Calculated properties

Mo(NO)* on Mo(321) was studied in rev-vdW-DF2 (remark: a ligand is bound by another atom than usual; some starts fell apart, so it may be short-lived), where its d_min(Mo_ads-Mo_surf) equals 2.44 Å, its shortest interfacial N–Mo bond, adsorbate N to surface Mo equals 2.05 Å, its shortest interfacial O–Mo bond, adsorbate O to surface Mo equals 2.16 Å, its Mo-O bond length of the adsorbed species equals 2.15 Å and its N-O bond length of the adsorbed species equals 1.47 Å.